Simulation summary

PET-MAD-S 1.6+D3(BJ) (machine-learned potential) run on Rb2CdF2Cl2 [P4/mmm] finished: stiffness matrix element C11 = 60.13 GPa, stiffness matrix element C12 = 23.11 GPa, stiffness matrix element C13 = 2.90 GPa, stiffness matrix element C33 = 25.73 GPa, stiffness matrix element C44 = -0.88 GPa
MACE-MPA-0 (machine-learned potential) run on Pd4PtGe [P-6m2] finished: stiffness matrix element C11 = 208.6 GPa, stiffness matrix element C12 = 215.9 GPa, stiffness matrix element C13 = 109.4 GPa, stiffness matrix element C33 = 286.7 GPa, stiffness matrix element C44 = 15.52 GPa
PET-OMAD-S (machine-learned potential) run on Lu2CH2 [I-4m2] (remark: doubtful: the cell is unstable against strain in DFT) finished: stiffness matrix element C11 = 70.41 GPa, stiffness matrix element C12 = 31.67 GPa, stiffness matrix element C13 = 41.94 GPa, stiffness matrix element C33 = 101.7 GPa, stiffness matrix element C44 = -5.72 GPa
MACE-MPA-0 (machine-learned potential) run on LiAsO2 [R-3m], on the lattice of LiSbO2 finished: stiffness matrix element C11 = 146.2 GPa, stiffness matrix element C12 = 35.83 GPa, stiffness matrix element C13 = 13.30 GPa, stiffness matrix element C33 = 98.86 GPa, stiffness matrix element C44 = 6.41 GPa
CHGNet 0.3.0 (machine-learned potential) run on In [Fm-3m] finished: stiffness matrix element C11 = 36.34 GPa, stiffness matrix element C12 = 34.00 GPa, stiffness matrix element C44 = -1.20 GPa
MACE-MPA-0 (machine-learned potential) run on La2CdMoO6 [R-3] finished: stiffness matrix element C11 = 191.4 GPa, stiffness matrix element C12 = 122.3 GPa, stiffness matrix element C13 = 58.57 GPa, stiffness matrix element C33 = 119.9 GPa, stiffness matrix element C44 = 6.92 GPa
PET-OMat-S (machine-learned potential) run on yttrium dicarbide (YC2) [P6/mmm] finished: stiffness matrix element C11 = 84.72 GPa, stiffness matrix element C12 = 270.2 GPa, stiffness matrix element C13 = 147.3 GPa, stiffness matrix element C33 = 298.0 GPa, stiffness matrix element C44 = 167.2 GPa
PET-MAD-S 1.6 (machine-learned potential) run on BaHg2P2 [I4/mmm] finished: stiffness matrix element C11 = 45.60 GPa, stiffness matrix element C12 = 36.67 GPa, stiffness matrix element C13 = 22.84 GPa, stiffness matrix element C33 = 42.28 GPa, stiffness matrix element C44 = -4.20 GPa
PET-MAD-S 1.6 (machine-learned potential) run on lanthanum dihydride (LaH2) [Fm-3m], on the lattice of LuH2 finished: stiffness matrix element C11 = 170.9 GPa, stiffness matrix element C12 = 184.2 GPa, stiffness matrix element C44 = 5.71 GPa
PET-OMat-S (machine-learned potential) run on CuCa2GaSe4 [I-42m] finished: stiffness matrix element C11 = 46.63 GPa, stiffness matrix element C12 = 36.43 GPa, stiffness matrix element C13 = 36.23 GPa, stiffness matrix element C33 = 61.65 GPa, stiffness matrix element C44 = -3.81 GPa
PBE+D3 run on rock-salt magnesium selenide [Fm-3m] finished: stiffness matrix element C11 = 123.3 GPa
PET-OMat-S (machine-learned potential) run on Ta4GeC3 [P-43m] finished: stiffness matrix element C11 = 226.3 GPa, stiffness matrix element C12 = 141.9 GPa, stiffness matrix element C44 = -61.46 GPa